Formula; System; Functional; Remark; net Bader charge on the molecule [e]; Maximum bond length in the molecule [Å]; Largest atomic displacement u_max (glass atoms only) [Å]; Glass deformation energy E_def [eV]
amorphous GeS2 network; one CH4 molecule, at one cell's lowest site, centred 2.98 Å from the nearest atom of the undisturbed glass, closest contact H to S 2.77 Å, at rest; r2SCAN+rVV10; a learned potential made the glass; -0.03; 1.094; 0.60; 0.11